Simulation summary

DFT-PBEsol predicts that tetragonal Al2Ta5Ti (space group P-4m2) has a formation enthalpy of -0.13 eV atom⁻¹.
DFT-PBEsol predicts that MgGa2SnN4 (space group Pmm2) has a lowest optical phonon frequency at Γ (imaginary shown as negative) of 127.2 1/cm.
DFT-HSE06 predicts that rhombohedral ordered HgS0.25Se0.5Te0.25 (space group R3m) (-0.75% (10-10) biaxial strain) has a computed energy band gap of 0.00 eV.
DFT-PBEsol predicts that orthorhombic NiIrFeNb (space group Pmmm) (collinear up-up-down state) has a near-Fermi-level density of states (DOS, window half-width ≈ 0.4 eV) of 0.765 states/eV per atom, a spin polarization around the Fermi energy of -12.50 %, a largest atomic spin magnetic moment of 1.563 Bohr magnetons and a relative energy ΔE (FM start = 0) of 52.33 meV per Fe atom.
DFT-PBEsol predicts that orthorhombic ordered Sn0.5Si0.5N (space group Ima2) (at 5 GPa) has a volume per atom of 12.1 Å³ per atom.
HSEsol gives orthorhombic IrSiP (space group Pmn21) (under biaxial strain of +1.5% in the (010) plane, other dimensions fixed) a computed energy band gap of 0.57 eV.
EAM (force field) gives tetragonal PdCo5 (space group P4/mmm) (under biaxial strain of +3% in the (110) plane, other dimensions fixed) a strain energy per atom of 23.53 meV per atom and a half-trace of the in-plane stress tensor (compression negative) of 9.900 GPa.
rSCAN predicts that GaBiSe2 (space group R-3m) (on the lattice of GaBiTe2) has a computed energy band gap of 0.27 eV.